{"formula": "germanium-III", "xc": "Tersoff (force field)", "elastic constant C44 [GPa]": 22.91, "Poisson's ratio (Hill average)": 0.229, "Vickers hardness (empirical estimate) [GPa]": 3.326, "longitudinal speed of sound in a polycrystal [km/s]": 3.363, "transverse speed of sound in a polycrystal [km/s]": 1.995, "elastic Debye temperature [K]": 235.5, "experiment": "Ge (Fd-3m): Knoop hardness 750 kgf/mm², or 7.35 GPa, longitudinal speed of sound 5400 m/s (low frequency), transverse speed of sound 3.1 km/s (293 K); Ge (diamond cubic, Fd-3m): Poisson's ratio 0.278 (125 to 375 K); Ge (diamond, Fd-3m): Debye temperature 370 K (0 K)"}